First-principles data

According to M05, Mg6Te5Se (C2/m) (+3.6% shear strain between [001] and [010]) has a calculated band gap of 1.86 eV. According to r2SCAN+SOC, La12PdAuIn4 (No. 189) (-2.25% biaxial strain in the (0001) plane) has a calculated band gap of 0.00 eV. According to DFT-PBEsol, MnAu2Al (No. 47) has a calculated band gap of 0.00 eV. According to DFT (LDA), ordered InP0.2Sb0.8 (No. 65) (at 1 GPa) has a calculated band gap of 0.00 eV. At the DFT-HSE06 level, NbMo3Co3 (P-6m2) shows a calculated band gap of 0.00 eV. At the DFT-HSE06 level, Sc5Ge3 (No. 193) (+1.5% biaxial strain in the (0001) plane) shows a calculated band gap of 0.00 eV. According to GW (G0W0@r2SCAN), PF3 (No. 40) (+1.5% biaxial strain in the (100) plane, other dimensions held) has a calculated band gap of 10.35 eV. At the HSEsol level, SrAl2ZrO6 (P4/mmm) shows a calculated band gap of 3.05 eV.